Simulation summary

At the r2SCAN+rVV10 level, trigonal Mg3Sb2(01-11) covered by rhombohedral InSe(0001), coincidence cell 4 shows a work of separation of 0.138 J/m², a shortest distance across of 3.52 Å and an interface dipole of 0.124 eV.

At the r2SCAN+rVV10 level, tetragonal SnO2(100) covered by trigonal CaZn2P2(10-11) shows a work of separation of 0.819 J/m², a shortest distance across of 2.08 Å and an interface dipole of -1.68 eV.

At the r2SCAN level, wurtsalt ZnZrN2 (P3m1) shows an energy of formation of -1.12 eV/atom.

At the HSE06 with r2SCAN's spin-orbit shift level, a MoS2/CdPSe3 van der Waals heterostructure shows a calculated lower sheet's gap of 2.37 eV and a calculated upper sheet's gap of 2.07 eV.

At the r2SCAN+rVV10 level, orthorhombic Zn2SnO4(001) [spinel (100)] covered by tetragonal LaCuOS(001) shows a work of separation of 1.51 J/m², a shortest distance across of 1.93 Å and an interface dipole of 0.768 eV.

According to r2SCAN+rVV10 with HSE06 band edges, rhombohedral Al2O3(11-23) with a rhombohedral RbSmO2(10-14) overlayer (remark: 4f levels left out) has a valence offset (film less substrate) of 0.534 eV and a conduction offset (film less substrate) of -2.78 eV.

According to r2SCAN, trigonal NiCuAl (P3m1, no. 156) (partner: Zn(0001)) has a work of adhesion to Zn(0001) by r2SCAN of 2.14 J/m² and a wetting ratio with Zn(0001) by r2SCAN of 2.749.

At the r2SCAN+rVV10 with HSE06 band edges level, SnSe2 on PtTeS shows an electron barrier from the lower sheet into the upper of 0.106 eV.

At the r2SCAN with HSE06 band edges level, HfMo on amorphous Al2O3 (remark: a learned potential made the glass; doubtful) shows a hole barrier of 4.60 eV.

At the r2SCAN+rVV10 with HSE06 band edges level, Cmc21 HfGeTe4(010) on Fd-3m Ge(110) shows a valence offset (film less substrate) of -0.406 eV and a conduction offset (film less substrate) of -0.425 eV.

According to r2SCAN+rVV10, monoclinic Zn2V2O7(110) covered by hexagonal TlInS2(0001) has a work of separation of 0.329 J/m², a shortest distance across of 3.03 Å and an interface dipole of -0.803 eV.

At the r2SCAN+rVV10 level, rhombohedral AlF3(10-11) covered by hexagonal Hf3Al3C5(0001) (remark: this method failed a lab check: work of separation) shows a work of separation of 1.90 J/m².

At the r2SCAN+rVV10 level, Cu(111) deposited on corundum-structured Ga2O3(01−12) shows a spacing of 1.93 Å.

At the r2SCAN+rVV10 with HSE06 band edges level, the face-centered cubic Au(110)/monoclinic HfS3(001) contact (remark: this method failed a lab check: a barrier's change between two metals on one substrate) shows an electron barrier of 0.0830 eV and a hole barrier of 1.85 eV.

According to DD-r2SCANH with spin-orbit coupling, orthorhombic InB3O6 (Ibam, no. 72) has an excess of the least direct gap over the band gap by DD-r2SCANH of 0.43 eV.

According to r2SCAN+rVV10, TaN(10-10) [P-6m2] covered by orthorhombic Hf3AlN(021) has a work of separation of 3.99 J/m², a shortest distance across of 1.91 Å and a contact potential of -1.20 eV.

According to r2SCAN+rVV10, monoclinic Nb6C5(11-1) covered by MgCu2-type HfMo2(111) has a work of separation of 4.25 J/m², a shortest distance across of 2.09 Å and a contact potential of 1.12 eV.

At the r2SCAN+rVV10 level, Im-3m Ta(100) on I-42d AgAlTe2(101) (remark: this method failed a lab check: work of separation) shows a work of separation of 2.22 J/m².

According to r2SCAN+rVV10, a HfSSe/MoS2 van der Waals heterostructure has a binding energy of 15.8 meV/Å², a spacing of 3.42 Å and an interface dipole of 0.00183 eV.

At the r2SCAN level, cubic BaTaO3(111) (Pm-3m, no. 221) shows a work function of 2.44 eV.

According to r2SCAN+rVV10 with HSE06 band edges, Pm-3m LuPd(110) on Fm-3m CaF2(111) (remark: this method failed a lab check: a barrier's change between two metals on one substrate) has an electron barrier of 2.18 eV and a hole barrier of 7.32 eV.

According to r2SCAN+rVV10, Re(0001) deposited on LiCl(110) (remark: this method failed a lab check: a work of adhesion's change between two substrates) has a work of separation of 0.640 J/m², a work of adhesion (at most twice the metal's surface energy) of 0.644 J/m² and a contact angle of 143 degrees.

According to r2SCAN+rVV10 with HSE06 band edges, tetragonal CuGaSe2(103) with a tetragonal Cu2CdSnS4(103) overlayer has a valence offset (film less substrate) of -0.242 eV and a conduction offset (film less substrate) of -0.536 eV.

According to r2SCAN+rVV10 with HSE06 band edges, the tetragonal FePt(001)/tetragonal InGaP2(100) [zincblende (110)] contact, coincidence cell 3 (remark: this method failed a lab check: a barrier's change between two metals on one substrate) has an electron barrier of 0.828 eV and a hole barrier of 0.952 eV.